Compound & Symmetry & System & Theory & Remark & Substitution energy E_sub [eV] \\
\hline
TiRuRhAl & F-43m, cubic & Si-for-Al substitution, 1 of 8 replaced & DFT-r2SCAN & - & 0.51 \\
Y₂Cu₃InGa₄ & C222, orthorhombic & Sn-for-Ga substitution (site 1 of 3), 1 of 12 replaced & DFT-r2SCAN & - & 0.40 \\
6H-BaFeO₃ & - & Cd-for-Fe substitution (site 2 of 2), 1 of 6 replaced & BEEF-vdW & doubtful: it includes the strain energy of another functional's geometry & 2.57 \\
L21 MnCo₂Si & - & Ti-for-Co substitution, 1 of 16 replaced & DFT-HSE06 & doubtful: it includes the strain energy of another functional's geometry & 0.65 \\